Calculations on sodium tetrafluoroantimonate(III) in P21/c with r²SCAN+rVV10 yield a theoretical band-gap energy of 4.7 eV.